## Hf4C2BiSb (space group P-6m2)
r2SCAN results
remark: metallic, and in good metals electrons carry most of the heat
bulk over shear modulus: 2.24
longitudinal sound speed: 4.29 km/s
transverse sound speed: 2.27 km/s
mean sound speed: 2.53 km/s
Debye temperature: 289 K
minimum lattice thermal conductivity: 0.72 W/(m K)

## La3Ni2Al7 (space group R-3m)
r2SCAN results
plasma frequency: 3.76 eV
rms Fermi velocity: 4.64 ×10⁵ m/s
resistivity times mean free path: 16.9 ×10⁻¹⁶ Ω m²
lowest plasma frequency: 3.59 eV
highest plasma frequency: 3.85 eV
resistivity times mean free path along best axis: 15.7 ×10⁻¹⁶ Ω m²

## KAmO3 (space group Pm-3m)
r²SCAN shifted to the HSE06 gap results
refractive index at long wavelengths: 2.36
electronic permittivity: 5.58
refractive index at 589 nm: 2.57
onset of direct absorption at 1 per μm: 2.63 eV
theoretical onset above band gap: 0.11 eV
onset of direct absorption at 10 per μm: 2.77 eV

## Ti3O5 (space group Cmc21)
r²SCAN+U shifted to the HSE06 gap results
refractive index at 589 nm (along a): 2.65
refractive index at 589 nm (along b): 2.48
refractive index at 589 nm (along c): 2.46
experiment: Ti3O5 (C2/m): refractive index = 2.32 (at 589 nm, greatest principal value), refractive index = 2.19 (at 589 nm, least principal value)